Calculated properties

Crystal & Symmetry & Theory & Result \\
\hline
B2 LuZn & - & DFT-r2SCAN & interband ε2 (0.5 eV) 4.2; interband ε2 (0.75 eV) 6.2; interband ε2 (1 eV) 9.9; interband ε2 (1.25 eV) 19; interband ε2 (1.5 eV) 19; interband ε2 (2 eV) 18 \\
NiTeSe$_{2}$ & R$\bar{3}$m & DFT-r2SCAN & interband ε2 (0.5 eV) 60; interband ε2 (0.75 eV) 50; interband ε2 (1 eV) 59; interband ε2 (1.25 eV) 40; interband ε2 (1.5 eV) 20; interband ε2 (2 eV) 15 \\
Hf$_{8}$AgZn$_{3}$ & P4/mmm & DFT-r2SCAN & interband ε2 (0.5 eV) 40; interband ε2 (0.75 eV) 26; interband ε2 (1 eV) 24; interband ε2 (1.25 eV) 24; interband ε2 (1.5 eV) 20; interband ε2 (2 eV) 20 \\
LaNi2GeP & I4mm & DFT-r2SCAN & interband ε2 (0.5 eV) 45; interband ε2 (0.75 eV) 28; interband ε2 (1 eV) 17; interband ε2 (1.25 eV) 13; interband ε2 (1.5 eV) 16; interband ε2 (2 eV) 15 \\
ordered Ta$_{0.2}$Nb$_{0.8}$Mn & P4/mmm & DFT-r2SCAN & interband ε2 (3 eV) 29; interband ε2 (5 eV) 19 \\
Tl3CuTe2Se6 & C2/m & r2SCAN+rVV10 & interband ε2 (0.5 eV) 22; interband ε2 (0.75 eV) 28; interband ε2 (1 eV) 39; interband ε2 (1.25 eV) 36; interband ε2 (1.5 eV) 41; interband ε2 (2 eV) 28 \\
Sr$_{2}$Cu$_{3}$Ga$_{5}$ & Ibam & DFT-r2SCAN & interband ε2 (3 eV) 6.5; interband ε2 (5 eV) 5.9 \\
CaTiPt$_{2}$Ga$_{2}$ & P$\bar{3}$m1 & DFT-r2SCAN & interband ε2 (0.5 eV) 38; interband ε2 (0.75 eV) 18; interband ε2 (1 eV) 11; interband ε2 (1.25 eV) 16; interband ε2 (1.5 eV) 18; interband ε2 (2 eV) 15 \\
Ni$_{4}$Zn$_{5}$ & I4/mmm & DFT-r2SCAN & interband ε2 (3 eV) 11; interband ε2 (5 eV) 9.3 \\
Mg$_{6}$PdIn$_{2}$ & P$\bar{6}$2m & DFT-r2SCAN & interband ε2 (0.5 eV) 111; interband ε2 (0.75 eV) 84; interband ε2 (1 eV) 53; interband ε2 (1.25 eV) 29; interband ε2 (1.5 eV) 39; interband ε2 (2 eV) 20 \\
La$_{3}$Mg$_{7}$Al$_{4}$ & C2/m & DFT-r2SCAN & interband ε2 (0.5 eV) 73; interband ε2 (0.75 eV) 45; interband ε2 (1 eV) 45; interband ε2 (1.25 eV) 37; interband ε2 (1.5 eV) 29; interband ε2 (2 eV) 21 \\
Y$_{4}$PdGa$_{12}$ & Im$\bar{3}$m & DFT-r2SCAN & interband ε2 (0.5 eV) 107; interband ε2 (0.75 eV) 73; interband ε2 (1 eV) 55; interband ε2 (1.25 eV) 48; interband ε2 (1.5 eV) 36; interband ε2 (2 eV) 28 \\